With r2SCAN, we obtain for the C40 VSi2(0001) / 4 atomic planes of hcp Ru(0001) / C40 VSi2(0001) junction (listed from the bottom up, matched at 1:3:1 surface cells, strained by up to 2.2%, close-packed rows parallel) (remark: an idealized interface) an interlayer spacing (between the Ru and the upper VSi2) of 2.10 Å, a shortest Ru-Si distance (between the Ru and the upper VSi2) of 2.34 Å and a shortest Ru-V distance (between the Ru and the upper VSi2) of 2.60 Å.

With r2SCAN, we obtain for the fcc Ir(111) / 1 atomic plane of bcc W(110) / fcc Ir(111) junction (stacking sequence from the bottom, 15:14:15 surface-cell match, coherency strain at most 1.8%, relative azimuthal rotation of close-packed rows between neighbours 11° then 11°, twin relationship between the leads) (remark: an idealized interface; a layer is distorted or partly rebuilt) an interlayer spacing (between the W and the upper Ir) of 2.18 Å and a shortest W-Ir distance (between the W and the upper Ir) of 2.67 Å.

Calculations on the interface between bcc molybdenum (110) and fcc iridium (111) (written bottom/top, 11:12 surface unit cells matched, mismatch strain up to 1.8%, each crystal twisted by 13° from the previous one (close-packed rows)) with r2SCAN (remark: an idealized interface) yield an interlayer spacing (between the lower Mo and the upper Ir) of 2.29 Å and a shortest Mo-Ir distance (between the lower Mo and the upper Ir) of 2.48 Å.

Calculations on the fcc Rh(111) / L12 Al3Sc(111) junction (written bottom/top, 13:3 surface unit cells matched, mismatch strain up to 1.7%, each crystal twisted by 16° from the previous one (close-packed rows)) with r2SCAN (remark: an idealized interface) yield an interlayer spacing (between the lower Rh and the upper Al3Sc) of 2.10 Å, a shortest Rh-Al distance (between the lower Rh and the upper Al3Sc) of 2.34 Å and a shortest Rh-Sc distance (between the lower Rh and the upper Al3Sc) of 2.39 Å.

With r2SCAN, we obtain for the hcp Ru(0001) / Y-terminated C15 Al2Y(111) junction (listed from the bottom up, matched at 4:1 surface cells, strained by up to 1.3%, close-packed rows parallel) (remark: an idealized interface) an interlayer spacing (between the lower Ru and the upper Al2Y) of 0.99 Å, a shortest Ru-Al distance (between the lower Ru and the upper Al2Y) of 2.58 Å and a shortest Ru-Y distance (between the lower Ru and the upper Al2Y) of 2.91 Å.

With r2SCAN, we obtain for the Al-terminated θ-CuAl2(110) / 4 atomic planes of rock-salt TiN(001) / Al-terminated θ-CuAl2(110) junction (lowest layer named first, shared in-plane supercell holding 5:12:5 surface cells, peak strain 2.8%, angle between close-packed rows across the lower interface 16°, across the upper 16°) (remark: an idealized interface; a lower structure may exist) an interlayer spacing (between the TiN and the upper CuAl2) of 2.07 Å, a shortest N-Al distance (between the TiN and the upper CuAl2) of 1.89 Å, a shortest N-Cu distance (between the TiN and the upper CuAl2) of 1.95 Å, a shortest Ti-Al distance (between the TiN and the upper CuAl2) of 2.74 Å and a shortest Ti-Cu distance (between the TiN and the upper CuAl2) of 2.59 Å.

Calculations on the bcc Mo(110) / MnP-type NiSi(010) junction (written bottom/top, 12:3 surface unit cells matched, mismatch strain up to 1%, each crystal twisted by 22° from the previous one (close-packed rows)) with r2SCAN (remark: an idealized interface) yield an interlayer spacing (between the lower Mo and the upper NiSi) of 2.11 Å, a shortest Mo-Si distance (between the lower Mo and the upper NiSi) of 2.47 Å and a shortest Mo-Ni distance (between the lower Mo and the upper NiSi) of 2.44 Å.

Calculations on the fcc Cu(111) / 4 atomic planes of CsCl-type RuAl(110) / fcc Cu(111) junction (bottom/middle/top, coincidence cell of 18:8:18 surface cells, strained by ≤ 1.6%, parallel close-packed rows, top and bottom leads aligned) with r2SCAN (remark: an idealized interface) yield an interlayer spacing (between the lower Cu and the RuAl) of 2.23 Å, a shortest Cu-Al distance (between the lower Cu and the RuAl) of 2.46 Å and a shortest Cu-Ru distance (between the lower Cu and the RuAl) of 2.45 Å.

With r2SCAN, we obtain for the CsCl-type RuAl(110) / 4 atomic planes of rock-salt TiN(001) / CsCl-type RuAl(110) junction (lowest layer named first, shared in-plane supercell holding 7:10:7 surface cells, peak strain 0.9%, angle between close-packed rows across the lower interface 9°, across the upper 9°) (remark: an idealized interface; a lower structure may exist) an interlayer spacing (between the lower RuAl and the TiN) of 2.39 Å, a shortest Al-N distance (between the lower RuAl and the TiN) of 2.43 Å, a shortest Al-Ti distance (between the lower RuAl and the TiN) of 2.78 Å, a shortest Ru-N distance (between the lower RuAl and the TiN) of 2.10 Å and a shortest Ru-Ti distance (between the lower RuAl and the TiN) of 2.26 Å.

Calculations on the C40 NbSi2(0001) / 7 atomic planes of Ta-terminated rock-salt TaN(111) / C40 NbSi2(0001) junction (lowest layer named first, shared in-plane supercell holding 3:7:3 surface cells, peak strain 0.6%, angle between close-packed rows across the lower interface 17°, across the upper 17°) with r2SCAN (remark: an idealized interface) yield an interlayer spacing (between the TaN and the upper NbSi2) of 2.30 Å, a shortest N-Si distance (between the TaN and the upper NbSi2) of 3.43 Å, a shortest N-Nb distance (between the TaN and the upper NbSi2) of 3.77 Å, a shortest Ta-Si distance (between the TaN and the upper NbSi2) of 2.48 Å and a shortest Ta-Nb distance (between the TaN and the upper NbSi2) of 2.68 Å.

Calculations on the fcc Rh(111) / Ir2Si-terminated MnP-type IrSi(101) junction (layers bottom-up, 12:3 surface cells, max. strain 2.4%, close-packed directions parallel) with r2SCAN (remark: an idealized interface; a lower structure may exist) yield an interlayer spacing (between the lower Rh and the upper IrSi) of 2.23 Å, a shortest Rh-Si distance (between the lower Rh and the upper IrSi) of 2.30 Å and a shortest Rh-Ir distance (between the lower Rh and the upper IrSi) of 2.69 Å.

With r2SCAN, we obtain for the fcc Ir(111) / 6 atomic planes of Ta-terminated anti-CdI2-type Ta2N(0001) / fcc Ir(111) junction (bottom/middle/top, surface cell ratio 9:7:9, ε_max = 0.2%, in-plane rotation of close-packed rows between adjacent crystals 19° (lower interface), 19° (upper interface), leads co-oriented) (remark: an idealized interface) an interlayer spacing (between the lower Ir and the Ta2N) of 2.24 Å, a shortest Ir-N distance (between the lower Ir and the Ta2N) of 3.58 Å and a shortest Ir-Ta distance (between the lower Ir and the Ta2N) of 2.46 Å.

With r2SCAN+rVV10, we obtain for the MnP-type NiSi(010) / one sheet of graphene / MnP-type NiSi(010) junction (stacking order bottom→top, 3:16:3 surface-cell matching, strains up to 1.9%, each layer's close-packed direction rotated by 10°, then 10°, relative to the one beneath, sheet aligned by its zigzag rows) (remark: an idealized interface; a lower structure may exist) an interlayer spacing (between the graphene and the upper NiSi) of 2.45 Å, a shortest C-Si distance (between the graphene and the upper NiSi) of 2.00 Å and a shortest C-Ni distance (between the graphene and the upper NiSi) of 2.37 Å.

Calculations on the fcc-Cu(111)/P3̄m1-Pt₂Al₃(112̄0) interface (written bottom/top, 20:3 surface unit cells matched, mismatch strain up to 1.1%, each crystal twisted by 14° from the previous one (close-packed rows)) with r2SCAN (remark: an idealized interface) yield an interlayer spacing (between the lower Cu and the upper Pt2Al3) of 2.23 Å, a shortest Cu-Al distance (between the lower Cu and the upper Pt2Al3) of 2.43 Å and a shortest Cu-Pt distance (between the lower Cu and the upper Pt2Al3) of 2.51 Å.

Calculations on the interface between bcc tantalum (110) and fcc aluminum (111) (written bottom/top, 5:6 surface unit cells matched, mismatch strain up to 2.3%, each crystal twisted by 19° from the previous one (close-packed rows)) with r2SCAN (remark: an idealized interface) yield an interlayer spacing (between the lower Ta and the upper Al) of 2.17 Å and a shortest Ta-Al distance (between the lower Ta and the upper Al) of 2.72 Å.

Calculations on the CsCl-type IrAl(110)–rock-salt TiN(111)–CsCl-type IrAl(110) trilayer with 7 atomic planes of N-terminated TiN (lowest layer named first, shared in-plane supercell holding 6:10:6 surface cells, peak strain 1.3%, angle between close-packed rows across the lower interface 19°, across the upper 19°) with r2SCAN (remark: an idealized interface) yield an interlayer spacing (between the TiN and the upper IrAl) of 1.77 Å, a shortest N-Al distance (between the TiN and the upper IrAl) of 1.87 Å, a shortest N-Ir distance (between the TiN and the upper IrAl) of 2.06 Å, a shortest Ti-Al distance (between the TiN and the upper IrAl) of 2.81 Å and a shortest Ti-Ir distance (between the TiN and the upper IrAl) of 2.98 Å.

With r2SCAN, we obtain for the fcc-Cu(111)/bcc-Ta(110) (4 ML)/fcc-Cu(111) junction (stacking sequence from the bottom, 14:10:14 surface-cell match, coherency strain at most 2.1%, relative azimuthal rotation of close-packed rows between neighbours 9° then 9°, twin relationship between the leads) (remark: an idealized interface) an interlayer spacing (between the Ta and the upper Cu) of 2.32 Å and a shortest Ta-Cu distance (between the Ta and the upper Cu) of 2.52 Å.

With r2SCAN, we obtain for the hcp Ru(0001)/Os₂Al₃-type Ru₂Al₃(110) interface (written bottom/top, 15:3 surface unit cells matched, mismatch strain up to 1.8%, each crystal twisted by 25° from the previous one (close-packed rows)) (remark: an idealized interface) an interlayer spacing (between the lower Ru and the upper Ru2Al3) of 2.29 Å, a shortest Ru-Al distance (between the lower Ru and the upper Ru2Al3) of 2.45 Å and a shortest Ru-Ru distance (between the lower Ru and the upper Ru2Al3) of 2.43 Å.

With r2SCAN, we obtain for the fcc Ir(111) / 7 atomic planes of N-terminated WC-type TaN(0001) / fcc Ir(111) junction (stacking sequence from the bottom, 16:13:16 surface-cell match, coherency strain at most 1.8%, relative azimuthal rotation of close-packed rows between neighbours 14° then 14°, twin relationship between the leads) (remark: an idealized interface) an interlayer spacing (between the TaN and the upper Ir) of 1.84 Å, a shortest N-Ir distance (between the TaN and the upper Ir) of 1.97 Å and a shortest Ta-Ir distance (between the TaN and the upper Ir) of 2.99 Å.

With r2SCAN, we obtain for the fcc Rh(111) / 4 atomic planes of fcc Al(111) / fcc Rh(111) junction (in bottom-up order, at most 3.2% strain, no twist between close-packed rows, electrodes mutually aligned) (remark: an idealized interface) an interlayer spacing (between the Al and the upper Rh) of 1.96 Å and a shortest Al-Rh distance (between the Al and the upper Rh) of 2.51 Å.

Calculations on the 7-atomic-layer Ti-terminated rock-salt TiN(111) interlayer between two C11b-type WSi₂(110) slabs (lowest layer named first, shared in-plane supercell holding 3:7:3 surface cells, peak strain 1%, angle between close-packed rows across the lower interface 19°, across the upper 19°) with r2SCAN (remark: an idealized interface) yield an interlayer spacing (between the lower WSi2 and the TiN) of 2.32 Å, a shortest Si-N distance (between the lower WSi2 and the TiN) of 3.43 Å, a shortest Si-Ti distance (between the lower WSi2 and the TiN) of 2.47 Å, a shortest W-N distance (between the lower WSi2 and the TiN) of 3.66 Å and a shortest W-Ti distance (between the lower WSi2 and the TiN) of 2.65 Å.